Computed values

a near-interface carbon interstitial in SiO<sub>2</sub>/4H-SiC(11-20) (4.6 Å deep in a-SiO<sub>2</sub> from interface 2, coordination 1 O + 1 Si (q = +2), 1 O + 2 Si (q = -2)) was studied in HISS (remark: one site in one model; includes a wider rearrangement of the stack; not converged with the cell's size; the same calculation in HSE06 missed its lab check), where its effective correlation energy U_eff at charge state 0 equals 2.24 eV and its effective correlation energy U_eff at charge state -1 equals 1.42 eV.